Simulation summary

compound; case; method; remark; result
Si(100)-(2×1), with one OH and one H on each dimer, and every OH on the same side of the row; "reaction O-H* + O-Ti(NMe2)3* → (O)2Ti(NMe2)2* + HNMe2 (later ligand exchange; following O-H* + Ti(NMe2)4 → O-Ti(NMe2)3* + HNMe2; the grafted Ti is bonded to one O of the surface), 1.18 nm² cell"; r2SCAN+rVV10; may be largely strain; net change over the step in the simulation cell's out-of-plane dipole (positive outwards, initial surface to final surface, any gas-phase product removed) -0.07 e Å
fluorinated bixbyite Y2O3(111), with 9.3 F per nm²; etch step *YF3 + HF(g) → *YF3-F + H (on 1 O), where F is shared with Y (HF splitting its H-F bond), 1.94 nm² cell; r2SCAN+rVV10; the surface has many forms, and lower ones may exist; "transition-state shift in the cell's outward dipole moment, referenced to the surface before the step -0.17 e Å; outward supercell dipole with surface-bound products minus that of the starting surface -0.15 e Å"
SiO2(101) (α-cristobalite, 4.9 single silanols/nm²); "reaction O-SiMe2Cl* + NH3 → O-SiMe2(NH2)* + HCl (co-reactant's ligand exchange; following O-H* + SiMe2Cl2 → O-SiMe2Cl* + HCl; the grafted Si is bonded to one O of the surface), 1.63 nm² cell"; r2SCAN+rVV10; -; net change over the step in the simulation cell's out-of-plane dipole (positive outwards, initial surface to final surface, any gas-phase product removed) 0.11 e Å
GaP(110), otherwise clean; "reaction SH* → S* + H* (decomposition of an adsorbed fragment; the group's H moves to a surface P atom that is three or more bonds from its site, and its S atom bonds to a surface Ga atom that is two bonds from its site) at two bonded surface atoms (Ga-SH and P-H), 1.25 nm² cell"; r2SCAN+rVV10; -; outward dipole moment change of the cell, from the pre-step surface to the adsorbed products -0.06 e Å
bare hexagonal La2O3(0001); etch step CHF3(g) → CHF2 (on 1 La and 1 O) + F (on 3 La), with the surface's La-O formed (CHF3 breaking its C-F bond), 1.20 nm² cell; r2SCAN+rVV10; -; outward supercell dipole with surface-bound products minus that of the starting surface -0.17 e Å